rutile-phase GeO2 (space group P42/mnm) with 6.25% of the Ge atoms replaced by Sn (2.2×10²¹ cm⁻³), periodic array of neutral dopants, at the undoped r2SCAN lattice, no spin-orbit coupling by TASK on r2SCAN geometries (remark: not checked against measurements) → number of free carriers per dopant in the host's bands 0.00
hexagonal La2O3 (space group P-3m1), Sb on La's site, net spin 0 μB at charge +2 and 1 μB at charge +1, in a metastable form at charge +2 by HSE06 (remark: one charge is never the lowest (negative U); such values missed their lab check) → emission width at 0 K (electron capture at charge +2) 0.54 eV
monoclinic HfO2, N_O-Ta_Hf pair, on the O site with 4 Hf neighbours at a mean 2.20 Å, net spin 1 μB at charge +1 and 0 μB at charge 0, in a metastable form at charge +1 by HISS (remark: one charge is never the lowest (negative U)) → mass-weighted displacement ΔQ between the charge states (+1/0) 3.31 amu^½ Å, largest displacement of an atom between the charge states (+1/0) 0.16 Å
the aqueous cleavage of the Si-N bond of Si(NH2)2(OH)-NHSiH3 (a cluster model of silicon nitride) by H3PO4, 2 further explicit waters, etchant at 1 mol/L, an alternative to the lowest path found, associative path by LC-ωPBE-D3(BJ)/SMD//B3LYP-D4 (remark: this method missed its lab check; rough, as a constrained structure stands in for a saddle; ωB97M-V's Si-N barriers are far below those from measured etch rates) → Gibbs energy barrier at 25 °C (largest rise from the reactants or any minimum reached first) 52.8 kJ/mol